According to r2SCAN meta-GGA, HfZrPt<sub>2</sub>Sn<sub>2</sub> (Pm, #6) has an energy separation between the two highest valence bands of 0.00 eV.
At the r2SCAN+rVV10 level, C<sub>14</sub>H<sub>12</sub>F<sub>2</sub>N<sub>4</sub>O<sub>4</sub> (Cc, #9) shows an energy separation between the two highest valence bands of 0.00 eV.
At the r2SCAN+rVV10 level, FrRb<sub>3</sub>I<sub>4</sub> (Cmmm, #65) shows an energy separation between the two highest valence bands of 0.00 eV.
According to r2SCAN+rVV10, Ca<sub>3</sub>Ag<sub>2</sub>Br<sub>8</sub> (C2/m, #12) has an energy separation between the two highest valence bands of 0.00 eV.
According to r2SCAN meta-GGA, Mg<sub>3</sub>PN (R-3c, #167) has an energy separation between the two highest valence bands of 0.12 eV.
According to r2SCAN+rVV10, BiTeCl (P3m1, #156) has an energy separation between the two highest valence bands of 0.38 eV.
At the r2SCAN+rVV10 level, C10H8Br2N2Zn (P-1) shows an energy separation between the two highest valence bands of 0.01 eV.
At the r2SCAN+rVV10 level, C<sub>22</sub>H<sub>20</sub>N<sub>4</sub>O<sub>6</sub> (P-1, #2) shows an energy separation between the two highest valence bands of 0.02 eV.
According to r2SCAN+rVV10, NaCdSe (P-1, #2) has an energy separation between the two highest valence bands of 0.89 eV.
At the r2SCAN+rVV10 level, SmTbO<sub>2</sub>Br<sub>2</sub> (P4mm, #99) shows an energy separation between the two highest valence bands of 0.03 eV.
According to r2SCAN meta-GGA, α-SrTa<sub>2</sub>O<sub>6</sub> has an energy separation between the two highest valence bands of 0.00 eV.
At the r2SCAN meta-GGA level, BaSeF6 (R-3m) shows an energy separation between the two highest valence bands of 2.32 eV.
At the r2SCAN+rVV10 level, Na2AgPaCl8 (P2/m) shows an energy separation between the two highest valence bands of 0.54 eV.
At the r2SCAN meta-GGA level, SmLuS3 (Cmcm) shows an energy separation between the two highest valence bands of 0.28 eV.
According to r2SCAN meta-GGA, Ca<sub>5</sub>Si<sub>2</sub>N<sub>6</sub> (C2/c, #15) has an energy separation between the two highest valence bands of 0.11 eV.
At the r2SCAN+rVV10 level, Ac2NSBr (#12) shows an energy separation between the two highest valence bands of 0.45 eV.
At the r2SCAN+rVV10 level, C<sub>14</sub>H<sub>10</sub>HgN<sub>6</sub>S<sub>2</sub> (C2/c, #15) shows an energy separation between the two highest valence bands of 0.00 eV.
At the r2SCAN meta-GGA level, Fr<sub>3</sub>CoH<sub>6</sub> (Fm-3m, #225) shows an energy separation between the two highest valence bands of 0.00 eV.
According to r2SCAN+rVV10, BaBiSe<sub>3</sub> (P2<sub>1</sub>2<sub>1</sub>2<sub>1</sub>, #19) has an energy separation between the two highest valence bands of 0.00 eV.
At the r2SCAN+rVV10 level, ThSe<sub>2</sub> (Pnma, #62) shows an energy separation between the two highest valence bands of 0.04 eV.
According to r2SCAN+rVV10, C19H16N4O (Cc) has an energy separation between the two highest valence bands of 0.01 eV.
According to r2SCAN+rVV10, SrYb<sub>2</sub>SbBr<sub>3</sub> (P4/mmm, #123) has an energy separation between the two highest valence bands of 0.00 eV.
At the r2SCAN meta-GGA level, Rb2ZrCl2F4 (C2/m) shows an energy separation between the two highest valence bands of 0.00 eV.
According to r2SCAN+rVV10, RbNa<sub>3</sub>S<sub>2</sub> (C2/m, #12) has an energy separation between the two highest valence bands of 0.00 eV.
At the r2SCAN+rVV10 level, SmHoCl<sub>3</sub> (C2/m, #12) shows an energy separation between the two highest valence bands of 0.16 eV.
At the r2SCAN meta-GGA level, xanthoconite Ag<sub>3</sub>AsS<sub>3</sub> shows an energy separation between the two highest valence bands of 0.00 eV.
According to r2SCAN+rVV10, HgZnSe<sub>2</sub> (P-4m2, #115) has an energy separation between the two highest valence bands of 0.00 eV.
According to r2SCAN+rVV10, Ba<sub>2</sub>CaTe<sub>3</sub> (P-3m1, #164) has an energy separation between the two highest valence bands of 0.03 eV.
At the r2SCAN meta-GGA level, CuZnRhF<sub>6</sub> (P4<sub>2</sub>nm, #102) shows an energy separation between the two highest valence bands of 0.00 eV.
According to r2SCAN meta-GGA, Ho<sub>3</sub>SbO<sub>3</sub> (C2/m, #12) has an energy separation between the two highest valence bands of 0.07 eV.
According to r2SCAN+rVV10, MgCd2ZnTe4 (I-4) has an energy separation between the two highest valence bands of 0.00 eV.
According to r2SCAN meta-GGA, CsIn(HPO4)2 (P21/c) has an energy separation between the two highest valence bands of 0.00 eV.